Calculated properties

the aqueous Si–Ge oxidation reaction between H2O2 and the SiH2F–GeH3 molecular cluster model of SiGe (multistep oxidation in 1 M etchant with 3 extra explicit solvent waters) was studied in ωB97M-V/C-PCM//B3LYP-D4 (remark: this method missed its lab check; the change with temperature is unreliable; ωB97M-V's barriers for Ge and SiGe are far above those from measured etch rates), where its log10 of the reaction rate per bond in 1/s from the Eyring equation at 80 °C with 1 M etchant equals -2.1. the reaction SiH(OSiH3)2-SiH3 + OH⁻ (Si-Si cleavage, aqueous, Si native oxide cluster model) (1 M etchant, 3 more waters treated explicitly, associative channel) was studied in LC-ωPBE-D3(BJ)/SMD//B3LYP-D4 (remark: this method missed its lab check; the change with temperature is unreliable; rough, as its top isn't a saddle), where its log10 of the reaction rate per bond in 1/s from the Eyring equation at 80 °C with 1 M etchant equals 4.8. Within LC-ωPBE-D3(BJ)/SMD//B3LYP-D4, the Si–O bond-breaking reaction of HF with the titanium silicate cluster Si(OH)3-OTi(OH)3 in water (1 M etchant, 3 more waters treated explicitly, associative channel) (remark: this method missed its lab check; the change with temperature is unreliable; the metal has fewer neighbors than in many solids, so may react far more easily than its film; the metal may hold too few waters; forms with a further bridge, which can be much lower, were left out) is found to have a log10 of the reaction rate per bond in 1/s from the Eyring equation at 80 °C with 1 M etchant of 3.6. Within LC-ωPBE-D3(BJ)/SMD//B3LYP-D4, Si–O bond cleavage in Si(OH)3-OSiH3 (a cluster model of SiO2) by F⁻ in aqueous solution (1 M etchant, 2 more waters treated explicitly, associative channel) (remark: this method missed its lab check; the change with temperature is unreliable) is found to have a log10 of the reaction rate per bond in 1/s from the Eyring equation at 80 °C with 1 M etchant of 3.7. Within PBE0-D3(BJ)/SMD//B3LYP-D4, Si–H bond scission by HF(aq) in the Si(SiH3)(SnH3)(OH)–H cluster model of SiGeSn (1 M etchant, 3 more waters treated explicitly, associative channel) (remark: this method missed its lab check; the change with temperature is unreliable) is found to have a log10 of the reaction rate per bond in 1/s from the Eyring equation at 80 °C with 1 M etchant of 2.5. Si–H bond cleavage in the silicon cluster model SiH(SiH3)2-H by HF2⁻ in aqueous solution (1 M etchant, 6 more waters treated explicitly, associative channel) was studied in PBE0-D3(BJ)/SMD//B3LYP-D4 (remark: this method missed its lab check; the change with temperature is unreliable), where its log10 of the reaction rate per bond in 1/s from the Eyring equation at 80 °C with 1 M etchant equals -0.6. Within ωB97M-V/C-PCM//B3LYP-D4, the Si–O bond-breaking reaction in aqueous H3PO4 etching of As-doped oxide, modeled by the SiF3-OAs(OH)2 cluster (1 M etchant, 3 more waters treated explicitly, associative channel) (remark: this method missed its lab check; the change with temperature is unreliable) is found to have a log10 of the reaction rate per bond in 1/s from the Eyring equation at 80 °C with 1 M etchant of 3.3 and a log10 of the reaction rate per bond in 1/s from the Eyring equation at 160 °C with 1 M etchant of 2.9. Within r2SCAN-D4/SMD//B3LYP-D4, the aqueous cleavage of the Si-O bond of SiH-O at a corner of the cage Si4O6, whose other corners bear H (a cluster model of hydrogen silsesquioxane) by H3PO4 (1 M etchant, 3 more waters treated explicitly, associative channel) (remark: this method missed its lab check; the change with temperature is unreliable) is found to have a log10 of the reaction rate per bond in 1/s from the Eyring equation at 80 °C with 1 M etchant of 6.1 and a log10 of the reaction rate per bond in 1/s from the Eyring equation at 160 °C with 1 M etchant of 5.4. Within PBE0-D3(BJ)/SMD//B3LYP-D4, the aqueous cleavage of the Ge-Si bond of Ge(SiH3)(OH)2-SiH3 (a cluster model of SiGe) by F⁻ (4 further explicit waters, etchant at 1 mol/L, associative path) (remark: this method missed its lab check; the change with temperature is unreliable; ωB97M-V's barriers for Ge and SiGe are far above those from measured etch rates) is found to have a log10 of the reaction rate per bond in 1/s from the Eyring equation at 80 °C with 1 M etchant of -7.7. Within LC-ωPBE-D3(BJ)/SMD//B3LYP-D4, aqueous-phase silicon–oxygen bond scission by HF2⁻ in silicon oxynitride modeled as the SiF3-OSi(NH2)3 cluster (1 M etchant, 3 more waters treated explicitly, associative channel) (remark: this method missed its lab check; the change with temperature is unreliable) is found to have a log10 of the reaction rate per bond in 1/s from the Eyring equation at 80 °C with 1 M etchant of 3.5. Within ωB97M-V/C-PCM//B3LYP-D4, the aqueous cleavage of the B-N bond of B(OH)2-NHBH2 (a cluster model of boron nitride) by OH⁻ (3 further explicit waters, etchant at 1 mol/L, associative path) (remark: this method missed its lab check; the change with temperature is unreliable) is found to have a log10 of the reaction rate per bond in 1/s from the Eyring equation at 80 °C with 1 M etchant of -0.6. HF2⁻-induced rupture of the Si–H bond of SiH3-H in aqueous media (1 M etchant, 3 more waters treated explicitly, associative channel) was studied in PBE0-D3(BJ)/SMD//B3LYP-D4 (remark: this method missed its lab check; the change with temperature is unreliable), where its log10 of the reaction rate per bond in 1/s from the Eyring equation at 80 °C with 1 M etchant equals 1.4. the aqueous cleavage of the Si-N bond of Si(NH2)F2-N(SiH3)2 (a cluster model of silicon nitride) by acid hydrolysis with H3O⁺ (3 further explicit waters, etchant at 1 mol/L, associative path) was studied in r2SCAN-D4/SMD//B3LYP-D4 (remark: this method missed its lab check; the change with temperature is unreliable; ωB97M-V's Si-N barriers are far below those from measured etch rates), where its log10 of the reaction rate per bond in 1/s from the Eyring equation at 80 °C with 1 M etchant equals 5.8 and its log10 of the reaction rate per bond in 1/s from the Eyring equation at 160 °C with 1 M etchant equals 5.3. Within LC-ωPBE-D3(BJ)/SMD//B3LYP-D4, the aqueous GeH(GeH3)2–H + H2O reaction (Ge–H cleavage, germanium cluster model) (extra explicit H2O: 6, medium: pure water, mechanism: direct with no adduct) (remark: this method missed its lab check; the change with temperature is unreliable; ωB97M-V's barriers for Ge and SiGe are far above those from measured etch rates) is found to have a common logarithm of the transition-state theory (TST) rate per bond per second in pure water at 80 °C of -16.7 and a common logarithm of the transition-state theory (TST) rate per bond per second in pure water at 160 °C of -12.8. the aqueous oxidation of the Ge-H bond of GeH(GeH3)(OH)-H (a cluster model of germanium) by peracetic acid (3 further explicit waters, etchant at 1 mol/L, one-step oxidation) was studied in LC-ωPBE-D3(BJ)/SMD//B3LYP-D4 (remark: this method missed its lab check; the change with temperature is unreliable; B3LYP-D4 and ωB97M-V disagree, so the saddle may be misplaced; ωB97M-V's barriers for Ge and SiGe are far above those from measured etch rates), where its log10 of the reaction rate per bond in 1/s from the Eyring equation at 80 °C with 1 M etchant equals -9.8. HF2⁻-induced Si–N bond scission at the Si(OH)2-NH unit of the silicon nitride model ring Si(OH)2NH(SiH2NH) in water (1 M etchant, 3 more waters treated explicitly, associative channel) was studied in PBE0-D3(BJ)/SMD//B3LYP-D4 (remark: this method missed its lab check; the change with temperature is unreliable; ωB97M-V's Si-N barriers are far below those from measured etch rates), where its log10 of the reaction rate per bond in 1/s from the Eyring equation at 80 °C with 1 M etchant equals 4.8. Within ωB97M-V/C-PCM//B3LYP-D4, the aqueous oxidation of the Si-Si bond of SiH(OH)-SiH2 in the ring SiH(OH)(SiH2)4 (a cluster model of amorphous silicon) by H2O2 (3 further explicit waters, etchant at 1 mol/L, multistep oxidation) (remark: this method missed its lab check; the change with temperature is unreliable) is found to have a log10 of the reaction rate per bond in 1/s from the Eyring equation at 80 °C with 1 M etchant of -1.3. Within DLPNO-CCSD(T)/CBS//B3LYP-D4 plus ωB97M-V/SMD solvation, Si–O bond scission by the HF2⁻ ion in water for the SiH(OH)2–OSiH3 cluster model of hydrogen silsesquioxane (HSQ) (1 M etchant, 3 more waters treated explicitly, associative channel) (remark: this method missed its lab check; the change with temperature is unreliable) is found to have a log10 of the reaction rate per bond in 1/s from the Eyring equation at 80 °C with 1 M etchant of 5.1. Within r2SCAN-D4/SMD//B3LYP-D4, the aqueous cleavage of the Si-N bond of Si(OH)3-NH2 (a cluster model of silicon nitride) by HCl (3 further explicit waters, etchant at 1 mol/L, its parts already together, associative path) (remark: this method missed its lab check; the change with temperature is unreliable; ωB97M-V's Si-N barriers are far below those from measured etch rates) is found to have a log10 of the Eyring rate constant per bond (s⁻¹) at 80 °C and 1 M preassociated etchant of 5.3. Within ωB97M-V/C-PCM//B3LYP-D4, H3O⁺-assisted hydrolysis of Si(OH)3–OSiH3 (a cluster mimicking SiO2) at the Si–O bond in water (1 M etchant, 2 more waters treated explicitly, associative channel) (remark: this method missed its lab check; the change with temperature is unreliable; probably too high, as the hydronium must stay beside the bond) is found to have a log10 of the reaction rate per bond in 1/s from the Eyring equation at 80 °C with 1 M etchant of 0.3 and a log10 of the reaction rate per bond in 1/s from the Eyring equation at 160 °C with 1 M etchant of 1.0. Si–O bond cleavage in Si(OH)3-OSi(OH)3 (a cluster model of SiO2) by F⁻ in aqueous solution (1 M etchant, 6 more waters treated explicitly, associative channel) was studied in r2SCAN-D4/SMD//B3LYP-D4 (remark: this method missed its lab check; the change with temperature is unreliable), where its log10 of the reaction rate per bond in 1/s from the Eyring equation at 80 °C with 1 M etchant equals 4.2. the Si–Si bond-breaking reaction in H2O solution between the F⁻ anion and an edge Si(OH)F-Si unit of the H-saturated Si10 cage representing a silicon (100) facet (1 M etchant, 3 more waters treated explicitly, associative channel) was studied in LC-ωPBE-D3(BJ)/SMD//B3LYP-D4 (remark: this method missed its lab check; the change with temperature is unreliable), where its log10 of the reaction rate per bond in 1/s from the Eyring equation at 80 °C with 1 M etchant equals 3.5. Within r2SCAN-D4/SMD//B3LYP-D4, the aqueous cleavage of the Si-As bond of Si(OH)3-AsH2 (a cluster model of arsenic-doped silicon) by HF (1 M etchant, 3 more waters treated explicitly, associative channel) (remark: this method missed its lab check; the change with temperature is unreliable) is found to have a log10 of the reaction rate per bond in 1/s from the Eyring equation at 80 °C with 1 M etchant of 3.3. Within r2SCAN-D4/SMD//B3LYP-D4, the aqueous cleavage of the Si-N bond of SiF3-NHSiH3 (a cluster model of silicon nitride) by HF2⁻ with NH4⁺ (3 further explicit waters, etchant at 1 mol/L, its parts already together, associative path) (remark: this method missed its lab check; the change with temperature is unreliable; rough, as its top isn't a saddle; ωB97M-V's Si-N barriers are far below those from measured etch rates) is found to have a log10 of the Eyring rate constant per bond (s⁻¹) at 80 °C and 1 M preassociated etchant of 7.4. the reaction of HF with Si(OSiH3)(OH)2–OSiH3 (model compound for SiO2) that cleaves the Si–O linkage in aqueous solution (1 M etchant, 2 more waters treated explicitly, associative channel) was studied in DLPNO-CCSD(T)/CBS//B3LYP-D4 plus ωB97M-V/SMD solvation (remark: this method missed its lab check; the change with temperature is unreliable), where its log10 of the reaction rate per bond in 1/s from the Eyring equation at 80 °C with 1 M etchant equals -0.4. H2SO4-assisted hydrolysis of the Si–O bond in the SiO2 cluster model Si(OSiH3)F2-OSiH3 in aqueous solution (microsolvated by 3 additional H2O, c(preassociated etchant) = 1 mol/L, associative path) was studied in r2SCAN-D4/SMD//B3LYP-D4 (remark: this method missed its lab check; the change with temperature is unreliable), where its log10 of the Eyring rate constant per bond (s⁻¹) at 80 °C and 1 M preassociated etchant equals 2.5 and its log10 of the Eyring rate constant per bond (s⁻¹) at 160 °C and 1 M preassociated etchant equals 2.5. the SiH2(OH)-Si(SiH3)2GeH3 + HF reaction in water (Si-Si cleavage, SiGe cluster model) (1 M etchant, 3 more waters treated explicitly, associative channel) was studied in r2SCAN-D4/SMD//B3LYP-D4 (remark: this method missed its lab check; the change with temperature is unreliable), where its log10 of the reaction rate per bond in 1/s from the Eyring equation at 80 °C with 1 M etchant equals 2.9. Within DLPNO-CCSD(T)/CBS//B3LYP-D4 plus ωB97M-V/SMD solvation, neutral Si–O bond hydrolysis in Si(OH)3–OSiH3 (SiO2 cluster model) in water (microsolvated by 2 additional waters, in pure water, associative channel) (remark: this method missed its lab check; the change with temperature is unreliable) is found to have a common logarithm of the transition-state theory (TST) rate per bond per second in pure water at 80 °C of -4.7 and a common logarithm of the transition-state theory (TST) rate per bond per second in pure water at 160 °C of -3.4. OH⁻-induced rupture of the Si–Cl bond of Si(OH)3-Cl in aqueous media (3 extra explicit H2O, [etchant] = 1 M, direct route, no adduct) was studied in DLPNO-CCSD(T)/CBS//B3LYP-D4 plus ωB97M-V/SMD solvation (remark: this method missed its lab check; the change with temperature is unreliable), where its log10 of the reaction rate per bond in 1/s from the Eyring equation at 80 °C with 1 M etchant equals 6.9. Si–C bond cleavage by aqueous NH2O⁻ in the low-k organosilicate cluster model Si(OSiH3)3-CH3 (1 M etchant, 3 more waters treated explicitly, associative channel) was studied in PBE0-D3(BJ)/SMD//B3LYP-D4 (remark: this method missed its lab check; the change with temperature is unreliable; B3LYP-D4 and ωB97M-V disagree, so the saddle may be misplaced), where its log10 of the reaction rate per bond in 1/s from the Eyring equation at 80 °C with 1 M etchant equals -8.3. Within r2SCAN-D4/SMD//B3LYP-D4, the rupture of the Ge–N linkage of Ge(OH)3-NH2, a molecular model of the oxidised germanium nitride surface, by the F⁻ anion in aqueous medium (1 M etchant, 3 more waters treated explicitly, associative channel) (remark: this method missed its lab check; the change with temperature is unreliable) is found to have a log10 of the reaction rate per bond in 1/s from the Eyring equation at 80 °C with 1 M etchant of 7.7. Within ωB97M-V/C-PCM//B3LYP-D4, the aqueous cleavage of the Si-N bond of Si(OH)3-N(SiH3)2 (a cluster model of silicon nitride) by HF2⁻ with NH4⁺ (3 further explicit waters, etchant at 1 mol/L, its parts already together, associative path) (remark: this method missed its lab check; the change with temperature is unreliable; ωB97M-V's Si-N barriers are far below those from measured etch rates) is found to have a log10 of the Eyring rate constant per bond (s⁻¹) at 80 °C and 1 M preassociated etchant of 1.5.